Computed values

PBEsol run on hexagonal lithium niobite (P6₃/mmc), +3% biaxial strain in the (0001) plane, other dimensions held (remark: doubtful) finished: mean electron effective mass = 0.69 m_e